Calculated properties

[ωB97M-V/SMD//B3LYP-D4] second transition structure in the aqueous cleavage of the silicon-silicon bond of SiH2(SiH3)-SiH3 (a cluster model of silicon) by OH⁻, 4 further explicit waters, etchant at 1 mol/L, associative path; at this point: Si-Si breaks: Si–Si(leaving group) Wiberg bond index = 0.05, IAO net charge q(Si) of the central atom = 0.83 e, leaving Si atom charge (IAO) = -0.29 e